DFT results

Formula	Symmetry	Theory	Bulk modulus [GPa]
Ca4As7P	Cm	MACE-MPA-0 (machine-learned potential)	48
PbCdSn2Te4	Pmmm	DFT-PBEsol	48